First-principles data

compound	case	functional	remark	result
gaseous Fe(CO)2(NO)	name: dicarbonyl(nitrosyl)iron	ωB97M-V//ωB97X-D3(BJ)	not checked against measurements; spin-contaminated	vertical ionization energy 7.64 eV; adiabatic ionization energy 7.09 eV; vertical electron affinity 1.30 eV
gaseous SnMe2	name: dimethyltin	CCSD(T)//ωB97X-D3(BJ)	not checked against measurements	vertical ionization energy 8.09 eV; adiabatic ionization energy 7.77 eV; vertical electron affinity 0.67 eV; adiabatic electron affinity 0.76 eV; anion vertical detachment energy 0.78 eV
gaseous GeH2F	name: fluorogermyl radical	PBE0-D3(BJ)//ωB97X-D3(BJ)	not checked against measurements	vertical ionization energy 9.34 eV; adiabatic ionization energy 8.30 eV; vertical electron affinity 1.29 eV; adiabatic electron affinity 1.97 eV; anion vertical detachment energy 2.48 eV
gaseous SiH2(nBu)	name: butyldihydridosilicon	CCSD(T)//ωB97X-D3(BJ)	not checked against measurements	vertical ionization energy 7.89 eV; adiabatic ionization energy 6.68 eV; vertical electron affinity 0.63 eV; anion vertical detachment energy 1.73 eV